At the r2SCAN level, a (01-12)-oriented rhombohedral In2Ti5N3 surface [R-3m] shows a work function of 3.7 eV.